4H-silicon carbide, complex of interstitial hydrogen and a carbon-site vacancy, at the k site of C, total magnetic moment 0 μ_B for q = +1 and 1 μ_B for q = 0 by HSE06 + one-dimensional multiphonon theory (remark: from an extrapolated curve; other routes probably dominate; such values missed their lab check badly, and real capture can be far faster) => direct multiphonon electron capture cross-section at 300 K, charge state +1 1.8e-17 cm², direct multiphonon electron capture cross-section at 150 K, charge state +1 2.1e-17 cm², direct multiphonon electron capture cross-section at 450 K, charge state +1 2.4e-17 cm², Cn (300 K, direct multiphonon capture, defect charge q = +1 before capture) 3.5e-10 cm³/s, Eσ for electron capture near 300 K, initial charge state q = +1 0.01 eV
amorphous phase of In-Ga-Zn-O with 2:1:3 cation stoichiometry, Zn atom (bonded to 4 O at 1.89 to 2.04 Å), defect-free, melt-quenched sample 3 by DFT-r2SCAN (remark: such values missed their lab check; a learned potential made the glass) => ⁶⁷Zn NMR quadrupolar coupling parameter C_Q 20.6 MHz, η (EFG) 0.75
amorphous indium-gallium oxide (1:2 In:Ga), O atom (bonded to 1 In and 2 Ga at 1.81 to 2.28 Å) (the lower in coupling of 2 such), defect-free, melt-quenched sample 8 by DFT-r2SCAN (remark: such values missed their lab check; a learned potential made the glass) => C_Q(¹⁷O) 4.69 MHz, η (EFG) 0.61
Ru(hfac)2(CO)2 adsorbed on Ru(0001) precovered with 23.9 B per nm², 1.59 nm² cell, hfac: hexafluoroacetylacetonate by r2SCAN+rVV10//rev-vdW-DF2 (remark: the same calculation in rev-vdW-DF2 missed its lab check on clean surfaces; the search may have missed a lower arrangement of the layer; the clean surface was searched harder than the layer) => ΔΔE_ads vs. clean surface (positive = weaker binding) 3.10 eV